With HSE06 ΔSCF on r²SCAN+rVV10 geometries, we obtain for an F atom (bonded to Hf of the surface) of reacted TaF5 (split into F4Ta (on Hf and O) and F (on Hf)) on clean ($\bar{1}$11)-oriented monoclinic HfO$_2$ surface (adsorbate coverage of 0.76 per nm²) (remark: its lab check passed, but had no case like this; other products may be lower) a core-level F 1s binding energy (from the vacuum level of the adsorbate-free surface, calibrated to one measured line) of 689.10 eV.
With PBEsol ΔSCF on r²SCAN+rVV10 geometries, we obtain for an Ir atom (in a molecule with no bond to the surface; bonded to 9 C) of intact adsorbed (1,3-cyclohexadiene)(methylcyclopentadienyl)iridium on α-cristobalite SiO2(101) with 4.9 single silanols per nm² (coverage 0.61 per nm²) (remark: its lab check passed, but had no case like this; its calibration, in a metal, may not carry over; less sure for a transition metal in a compound) a core-level Ir 4f7/2 binding energy (from the vacuum level of the adsorbate-free surface, calibrated to one measured line) of 66.66 eV.
With HSE06 on r²SCAN geometries, we obtain for Au dopant on the Si lattice site at the Shockley partial with 90° between its line and Burgers vector in Si in Fd$\bar{3}$m (Burgers vector 1/6⟨112⟩, line along ⟨110⟩, glide plane (111), core structure: glide set, with the single-period reconstruction, one defect per 15.4 Å of line) (remark: the same calculation in r2SCAN missed its lab check) a binding energy to the dislocation (positive if they attract, Fermi level 0.1 eV above the valence band) of 1.62 eV and a binding energy to the dislocation (positive if they attract, Fermi level 0.98 eV above the valence band) of 1.68 eV.
With DD-PBE0 on HSE06 geometries, we obtain for the Ge-Si pair (Ge$_{\mathrm{Zr}}$–Si$_{\mathrm{Zr}}$) in monoclinic ZrO$_2$ in P2$_1$/c (charge +1, spin 1/2, about C1 symmetry, nucleus: Ge with 5 O at 1.80 to 1.93 Å, part of the defect, 4.77 Å from the atom with the most spin) (remark: the isotropic part lacks core polarization) an isotropic ⁷³Ge hyperfine coupling a of 0.11 MHz and an axial ⁷³Ge hyperfine coupling b (A∥ = a + 2b) of -0.04 MHz.